Computed values

crystal; space group; case; method; remark; calculated energy band gap [eV]
YCuO3; Pnma; (100) surface, 12.4 Å film; r2SCAN; -; 0.47
monoclinic Ca3 P3 S2 Te1 Y3; Cm; -; HSE06; -; 1.27
La5TlSe4; I4/m; -; SOGGA; -; 0.00
monoclinic Co1 Cu1 O4 Pd2; P2/m; -; SOGGA11; -; 0.00
cubic Ca2 Pd1 Pt1; Fm-3m; -; LDA; -; 0.00
orthorhombic Pt1 S1 Sn1; Pca2_1; (100) facet, 6.1 Å film; r2SCAN; -; 1.12
trigonal Al1 Ge2 In1 Sr1; P3m1; (11-20) facet, 4.4 Å film; HSE12s; -; 0.83
tetragonal Cs4 O4 Ru1; I4/m; (001) facet, 11.8 Å film; PBEsol; not the ground state; 0.38
Au3InSb2; I4/mmm; (110) surface, 5.6 Å film; r2SCAN; -; 0.00
UCu2As2; P-3m1; (11-20) surface, 4.0 Å film; HSE12s; doubtful; 0.81
Sn3PbO8; Pm; -; SCAN; -; 0.79
cubic H6 K1 Rh1 Sr1; F-43m; (110) facet, 5.4 Å film; HISS; -; 4.98
rhombohedral Ag1 Au2 Sn4; R-3m; (10-11) facet, 11.6 Å film; r2SCAN; -; 0.00
monoclinic Al5 Co2 Ni2 Ru1; Cm; -; PBEsol; doubtful: it relaxed to a cell whose proportions differ from the given one's by over 8%; 0.00
monoclinic Hg1 Mg1 Se1 Te1; Pm; -; HSE12s; -; 1.21
orthorhombic Ga1 Ni1 Sc1; Imma; -; MS-B86bl; -; 0.00
As1 Ni3 S1; -; (010) slab, about 13 Å thick (on the ordered crystal's own axes), with Se for the outermost S; HSE06; -; 0.00
hexagonal Mo1 N2 Zn1; P6_3/mmc; -; HSE06; -; 0.99
monoclinic Hg1 S3 Te2 Zn4; Cm; (010) facet, 8.1 Å film; HSE06; -; 2.62
rhombohedral Li1 Na2 Rh3 S6; R-3; -; HSE12s; -; 2.41
monoclinic K1 Na1 O2 Tl2; Cm; (010) facet, 3.5 Å film; HSE06; -; 2.51
Co2Pd2Ni; I4mm; (110) surface, 5.5 Å film; HSE06; -; 0.00
trigonal Ag2 Sr1 Te2; P-3m1; (11-20) facet, 11.6 Å film; HISS; -; 2.22
monoclinic La1 O4 Sr1; Cm; (010) facet, 6.1 Å film; HISS; -; 0.00
hexagonal Ta1 Zn3; P6_3/mmc; (0001) facet, 6.7 Å film; r2SCAN+SOC; -; 0.00
TiRh2Fe; C2/m; -; PBEsol+DMFT; -; 0.00
tetragonal Ga1 In4 Sc5; P4/mmm; -; r2SCAN+SOC; -; 0.00
orthorhombic Ba3 Ge2 Mg1; Ibam; -; HISS; -; 0.57
BaAgSF; P4/nmm; (100) surface, 8.4 Å film; AM05; -; 1.70
tetragonal Cl4 Cs2 O2 Ru1; I4/mmm; (101) facet, 11.6 Å film; HISS+SOC; -; 3.96
orthorhombic Fe4 Ni5 Pd1; Pmmm; -; HSE03; -; 0.00
SrCuSb; P63/mmc; -; HSEsol; -; 0.41